r2SCAN+rVV10 run on MoSSe/MoSSe bilayer (AbA BcB, bottom layer S-Mo-Se, top layer Se-Mo-S, both read upward), compressive normal stress of 4 GPa across the layers, letters run bottom to top, capital letters denote anions (remark: not checked against measurements) finished: electron transfer between the layers (positive when the upper layer gains electrons) = 2.59 ×10¹² cm⁻²